Crystal  Space group  Case  Functional  Remark  Result
self-trapped holes (a peroxide at charge +2) in amorphous Ga-Zn oxide (Ga:Zn = 1:1)  -  charge +2, as a peroxide ion, with O bonded to Ga at 1.86 Å, Zn at 1.95 Å, and O bonded to Zn at 2.00 Å, Zn at 2.02 Å  r2SCAN  a learned potential made the glass  O-O bond length 1.495 Å; highest harmonic wavenumber of the defect's atoms, with the host held 848 cm-1; mean Bader charge of that O -0.70 e
heavily beryllium-doped SiGe (F-43m, 1.5×10²¹ dopant atoms/cm³ on 6.25% of the germanium sites)  -  long-range-ordered alloy, regularly spaced neutral dopants, constrained to the pristine r2SCAN cell, no SO coupling  LAK on r2SCAN geometries  the same calculation in HSE06 missed its lab check  calculated change in the band gap (undoped host with as many holes in jellium) 0.059 eV; optical effective mass (undoped host with as many holes in jellium) 0.410 m_e; unscreened plasma energy (undoped host with as many holes in jellium) 3.14 eV
single indium atom on the (100) face of rhodium  -  -  transition-state theory on RPBE with r2SCAN+rVV10's prefactor  the same calculation in r2SCAN+rVV10 missed its lab check on barriers  rate per path of hopping in the easiest direction (25 °C) 800000 s⁻¹; rate per path of hopping in the easiest direction (100 °C) 1.7e+07 s⁻¹; rate per path of hopping in the easiest direction (250 °C) 5.7e+08 s⁻¹; rate per path of hopping in the easiest direction (400 °C) 4e+09 s⁻¹
In-Ga-Zn oxide (amorphous, 1:1:4 metal atomic ratio)  -  O atom (bonded to 1 In and 2 Zn; 3.33 Å from the defect) at an O vacancy (charge 0; the missing O was bonded to 1 In and 2 Zn; nearest metals Zn at 1.6 Å, Zn at 1.7 Å, In at 1.8 Å, Zn at 2.8 Å and In at 3.0 Å)  HSE06 on r2SCAN geometries  such values missed their lab check; a learned potential made the glass; the sign means little, as η is near 1  quadrupole coupling C_Q of ¹⁷O -3.60 MHz
AgScP2S6 (monolayer, CuInP2S6-type)  -  upward-pointing dipole, relaxed from a polar starting structure  r2SCAN+rVV10  not checked against measurements; it has no polar well  thickness between its outer atomic planes 3.34 Å; electrostatic potential step (vacuum above minus below) 0.001 V
4H-carborundum  -  vanadium at the silicon position complexed with sulfur at the carbon position, 4H polytype, charge +3, C3v symmetry, atom: the defect's S, with 3 Si and 1 V as neighbours  r2SCAN  -  on-site force constant (stiffest axis, with all other atoms held) 19.0 eV/Å²; on-site force constant (middle axis, with all other atoms held) 18.7 eV/Å²; on-site force constant (softest axis, with all other atoms held) 14.5 eV/Å²
aqueous oxidation of the Ge-Ge bond of GeH-Ge at a corner of a ten-atom cage cut from germanium and capped with H, as on a (111) face (a cluster model of germanium) by H2O2  -  one-step oxidation, [etchant] = 1 M, 3 extra explicit H2O  r2SCAN-D4/SMD//B3LYP-D4  this method missed its lab check; B3LYP-D4 and ωB97M-V disagree, so the saddle may be misplaced; ωB97M-V's barriers for Ge and SiGe are far above those from measured etch rates  Gibbs energy barrier at 25 °C (largest rise from the reactants or any minimum reached first) 107.7 kJ/mol; log10 of the Eyring rate per bond in s⁻¹ (25 °C, 1 mol/L of etchant) -6.1
reaction of the F⁻ anion with Y(OH)F(H2O)–OY(OH)2(H2O) (model compound for Y2O3) that cleaves the Y–O linkage in water  -  1 M etchant, 3 more waters treated explicitly, bond from the metal to the incoming group forms first  r2SCAN-D4/SMD//B3LYP-D4  this method missed its lab check; in ωB97M-V/SMD it lies below a neighboring minimum, so is no barrier from that side; includes the metal's uptake of water; the metal may hold too few waters; forms with a further bridge, which can be much lower, were left out  Gibbs energy of the second transition state relative to the separated reactants (Y-O breaks and H transfer, 25 °C) -61.1 kJ/mol
aqueous cleavage of the Si-H bond of Si-H at a corner of a ten-atom cage cut from silicon and capped with H, as on a (111) face (a cluster model of silicon) by F⁻ with NH4⁺  -  microsolvated by 3 additional H2O, c(preassociated etchant) = 1 mol/L, competing associative path, not the lowest path found  PBE0-D3(BJ)/SMD//B3LYP-D4  this method missed its lab check; rough, as a constrained structure stands in for a saddle  Gibbs energy barrier at 25 °C (largest rise from the reactants or any minimum reached first) 130.4 kJ/mol
elemental silicon (Si)  -  Mn_i–Au_Si center, charge 0, spin 2, about Cs symmetry, nucleus: Si with 4 Si at 2.33 to 2.36 Å, 4.83 Å from the atom with the most spin, mean of 2 alike  DD-PBE0 on HSE06 geometries  sensitive to the k-mesh; the isotropic part lacks core polarization  isotropic ²⁹Si hyperfine coupling a -8.27 MHz; axial ²⁹Si hyperfine coupling b (A∥ = a + 2b) -0.84 MHz
monoclinic ZrO2  P21/c  Ni on Zr's site, charge -1, spin 1/2, about C1 symmetry, nucleus: Ni with 6 O at 1.86 to 2.19 Å, part of the defect and with the most spin  HSE06  transition-metal guests' couplings missed their lab check; much of the isotropic part may be the PAW potential's error; the orbital term is left out, and may be large  isotropic ⁶¹Ni hyperfine coupling a 35.7 MHz
aqueous conversion of [Ga(C6H12NO4)(H2O)2]²⁺ (octahedral, singlet, ligand bound by 2 alcohol OH, 1 amine N and 1 carboxyl O, protonated at coordinated alcohol O ×2) to [Ga(C6H12NO4)(H2O)3]²⁺ (octahedral, singlet, ligand bound by 1 alcohol OH, 1 amine N and 1 carboxyl O, protonated at alcohol O and coordinated alcohol O)  -  balanced by liquid water; ligand, in any protonation state: bicinate  LC-ωPBE-D3(BJ)/SMD//B3LYP-D4 with no outer waters  not checked against measurements  standard Gibbs energy change at 25 °C 14.8 kJ/mol
amorphous InGaO_x (In/Ga = 3/1)  -  O atom (neighbours In at 2.05 Å (which has 5 O), In at 2.09 Å (5 O), In at 2.19 Å (5 O); 2.44 Å from the defect) at interstitial H (charge -1; as H on metal; nearest metals In at 1.8 Å, In at 1.9 Å, In at 2.9 Å, In at 3.2 Å and In at 3.3 Å)  HSE06 ΔSCF on r2SCAN geometries  not checked against measurements; a learned potential made the glass; usually not the lowest form at this charge; without the cell's charged background, about 0.2 eV higher per unit of positive charge  core-level O 1s binding-energy shift (relative to its element's mean in the defect-free film) -0.78 eV
HfO2  Pca21  C on O's site, on the O site with 4 Hf neighbours at a mean 2.18 Å, net spin 0 μB at charge +6 and 1 μB at charge +5, in a metastable form at charge +5  DD-r2SCAN  it has rearranged away from the named sites; one charge is never the lowest (negative U); an unsure charge correction; a lower structure may be missing; such barriers missed their lab check, and real ones can be far lower  Marcus capture barrier (electron capture at charge +6) 0.22 eV; classical capture barrier from the configuration-coordinate curves (hole capture at charge +5) 2.31 eV; Marcus capture barrier (hole capture at charge +5) 2.41 eV
solid phase of Ru(GeCl3)2(CO)4  -  P21/c phase, molecular solid, 2 formula units in each primitive cell  rev-vdW-DF2  this method missed its lab check on differences between like compounds; melting and decomposition are ignored; this method overstates metal-organics' vapor pressures, on average over tenfold; a very soft mode may overstate the entropy and pressure; this functional's sublimation energies depend on the pseudopotentials  log10 of the vapor pressure in Pa (25 °C) -1.8; log10 of the vapor pressure in Pa (50 °C) -0.3; log10 of the vapor pressure in Pa (100 °C) 2.1; log10 of the vapor pressure in Pa (150 °C) 4.0; sublimation temperature at a vapor pressure of 1 Torr 373 K
Ru(10-10) with a terrace F coverage of 1.1 nm⁻²  -  etch step *RuO3 + *F → RuO3F(g) (the Ru is an adatom, and takes F from the terrace), cell area 0.92 nm²  transition-state theory on r2SCAN+rVV10  not checked against measurements; r2SCAN+rVV10's magnetism here may be an artefact; the products lie above the transition state  log10 of the rate constant of crossing the barrier in s⁻¹ (from the start of the path, 25 °C) 7.3; log10 of the rate constant of crossing the barrier in s⁻¹ (from the start of the path, 250 °C) 9.6; log10 of the rate constant of crossing the barrier in s⁻¹ (from the start of the path, 600 °C) 10.8
beta-gallium sesquioxide  C2/m  Ga_i–Zn_Ga center, charge +2, on the Ga site with 4 O at 1.84 to 1.87 Å, atom: O with 3 Ga at 1.87 to 2.18 Å and 1 Zn at 2.00 Å, 2.0 Å from the defect  r2SCAN  -  Bader charge of O (ground state) -1.30 e; change in the Bader charge of O (from the perfect crystal) 0.00 e
Si–H bond of the SiGe model cluster SiH2(GeH3)–H oxidized by aqueous CH3C(O)OOH in the presence of HF  -  multi-step oxidation pathway, 3 extra explicit waters, 1 mol L⁻¹ pre-associated etchant  PBE0-D3(BJ)/SMD//B3LYP-D4  this method missed its lab check; the change with temperature is unreliable  log10 of the Eyring rate per bond in s⁻¹ (80 °C, 1 mol/L of preassociated etchant) -6.4
aqueous [Ce(C4H5NO4)(H2O)6]⁺  -  tricapped trigonal prismatic, doublet, ligand bound by 1 amine N and 2 carboxyl O; ligand, in any protonation state: L-aspartate  B3LYP-D4/C-PCM with no outer waters  -  shortest bond length from Ce to the ligand's carboxyl O 2.419 Å; longest bond length from Ce to the ligand's carboxyl O 2.457 Å; bond length from Ce to the ligand's amine N 2.637 Å; shortest bond length from Ce to water 2.612 Å; longest bond length from Ce to water 2.675 Å
molybdenum monocarbide (MoC)  P-6m2  Na_i center  r2SCAN  not checked against measurements  solution energy (against bulk Na) 10.45 eV
aluminium arsenide (AlAs)  -  Si_Al–C_As center, lowest-energy configuration for each charge state  HSE06  not checked against measurements  relaxation volume (charge 0) -35.7 Å³; slope of the formation energy with tensile biaxial strain in the (001) plane (charge 0) 177 meV/%; slope of the formation energy with tensile strain under uniaxial stress along [110] (charge 0, minimum over orientations) 82 meV/%; slope of the formation energy with tensile strain under uniaxial stress along [110] (charge 0, maximum over orientations) 91 meV/%
CH3C(O)CHC(CH2)O* → CH3CCHC(CH2)O* + O*, Al/Cu-terminated η2-CuAl(001), axes b < c < a  -  -  RPBE//rev-vdW-DF2  -  activation barrier from the adsorbed reactant 1.82 eV
amorphous In-Zn oxide (In:Zn = 1:2)  -  O atom (bonded to 2 In and 2 Zn; 3.31 Å from the defect) at an O vacancy (charge +2; the missing O was bonded to 1 In and 3 Zn; nearest metals Zn at 1.6 Å, Zn at 2.2 Å, Zn at 2.2 Å, In at 3.2 Å and In at 3.3 Å)  LAK on r2SCAN geometries  such values missed their lab check; a learned potential made the glass; includes a lasting rearrangement of the glass  quadrupole coupling C_Q of ¹⁷O 2.17 MHz
elementary step CH3O* + * → HCHO* + H* on Ir(100)  -  -  harmonic transition-state theory on r2SCAN+rVV10//rev-vdW-DF2  the same calculation in rev-vdW-DF2 missed its lab check on barriers  log10 of the forward rate constant in s⁻¹ (200 °C) 7.9; log10 of the forward rate constant in s⁻¹ (300 °C) 8.8; log10 of the forward rate constant in s⁻¹ (400 °C) 9.4; log10 of the backward rate constant in s⁻¹ (300 °C, per site at unit coverages) 2.8
gallium mononitride (GaN)  -  W_Ga center, charge +1, spin 1, about C3v symmetry, nucleus: Ga with 4 N at 1.94 to 1.98 Å, 3.28 Å from the atom with the most spin, mean of 3 alike  DD-PBE0 on HSE06 geometries  -  quadrupole coupling eQVzz/h of ⁶⁹Ga 10.3 MHz; net spin on the atom (in its Voronoi cell) 0.015 electrons
bare β-Si3N4(0001)  -  intact adsorbed CHF3, coverage 0.67 per nm²  r2SCAN on r2SCAN+rVV10 geometries  the surface is metastable, as it has a lower form; at best metastable, as a reacted form is lower  shift of the vacuum level by the adsorbate (relative to the adsorbate-free surface) -0.41 eV
subsurface interstitial C under the Si/Ti-terminated C54-TiSi2(131) surface  -  axes a < b < c, 1.4 C atoms/nm², most stable site up to 2.15 Å deep  BEEF-vdW on rescaled rev-vdW-DF2 geometries  the same calculation in rev-vdW-DF2 missed its lab check on pure metals; a host atom moved far off its site  absorption energy (C taken from gaseous CH4 minus 2 H2, negative if exothermic) 2.14 eV; energy relative to C on the surface 0.34 eV
glassy La2Hf2O7  -  reaction La-O + NH3 → La-NH2 + H-O of one molecule with one La-O bond, one representative 2.55 Å La–O bond, attacked La bonded to 8 O, leaving O bonded to 1 Hf and 3 La at 101°, 111° and 115° to the bond, molecule beside it, before reaction  r2SCAN+rVV10  a learned potential made the glass; other bonds change too  Bader charge of the attacked La 2.15 e; Bader charge of the leaving O -1.36 e; Bader charge of the molecule's N -1.45 e; Bader charge of the transferred H 0.44 e
the gas-phase protolysis MoH2(EtCp)2 + HI → MoH2(EtCp)I + EtCpH  -  EtCpH: 1-ethylcyclopentadiene  ωB97M-V//ωB97X-D3(BJ)  -  Eckart tunneling factor at the highest transition state (100 °C) 1; Eckart tunneling factor at the highest transition state (200 °C) 1; Eckart tunneling factor at the highest transition state (300 °C) 1; Eckart tunneling factor at the highest transition state (400 °C) 1
HfZrO4  Pc  Ta on Hf's site next to interstitial H, net spin 1 μB at charge -1 and 0 μB at charge -2, in a metastable form at charge -2  DD-r2SCAN  a lower electronic state was found; the host also self-traps holes; such values missed their lab check  vertical emission energy if radiative (hole capture at charge -2) 4.31 eV
hafnium-doped Zn2SnO4 (P4122) (Hf on 3.12% of Zn sites, 7.7 × 10²⁰ Hf atoms per cm³)  -  dopants: neutral and periodic, site neighbors: 6 O, lattice: undoped r2SCAN, SOC: off  LAK on r2SCAN geometries  not checked against measurements  number of free electrons per dopant 2
zinc-blende GaAs  F-43m  O on As's site next to Si on Ga's site, charge +2, Cs symmetry, local vibrational mode: the 2nd highest of 4  r2SCAN  -  share of the mode's kinetic energy (on the defect's Si) 0.80; share of the mode's kinetic energy (on the defect's O) 0.07; share of the mode's kinetic energy (on an As 2.40 Å from the defect's Si, the higher in share of 2 such) 0.06; share of the mode's kinetic energy (on an As 2.40 Å from the defect's Si, the lower in share of 2 such) 0.05; angle of the motion from a ⟨110⟩ direction (for the defect's Si) 6 degrees